DFT results

| Formula | Symmetry | Method | Remark | Result |
|---|---|---|---|---|
| C7H10N2O2 | P-1 | r2SCAN+rVV10 | - | theoretical direct gap Eg^dir 3.81 eV |
| RaH2Cl4 | Fddd, No. 70 | HSE06 | - | theoretical direct gap Eg^dir 6.85 eV; theoretical band-gap energy (incl. SOC) 6.81 eV; theoretical lowest direct bandgap including spin-orbit interaction 6.81 eV |
| Ba3ScBi3 intermetallic | Cmce, No. 64 | HSE06 | - | theoretical direct gap Eg^dir 1.24 eV; theoretical band-gap energy (incl. SOC) 0.91 eV; theoretical lowest direct bandgap including spin-orbit interaction 0.91 eV |
| Ba3O2(PO4) | Cm, No. 8 | HSE06 | - | theoretical direct gap Eg^dir 2.41 eV |
| CsRbGeTeS2 | C2/m | HSE06 | - | theoretical direct gap Eg^dir 2.67 eV; theoretical band-gap energy (incl. SOC) 2.49 eV; theoretical lowest direct bandgap including spin-orbit interaction 2.54 eV |
| Sr2Ag2RuO6 | C2/m | HSE06 | - | theoretical direct gap Eg^dir 0.69 eV |
| CsCr5Se8 (cesium chromium selenide) | C2/m, No. 12 | r2SCAN | - | theoretical direct gap Eg^dir 0.87 eV |
| RbPrHgTe3 (rubidium praseodymium mercury telluride) | Cmcm, No. 63 | r2SCAN+rVV10 | 4f levels left out | theoretical direct gap Eg^dir 1.21 eV; theoretical band-gap energy (incl. SOC) 0.98 eV; theoretical lowest direct bandgap including spin-orbit interaction 0.98 eV |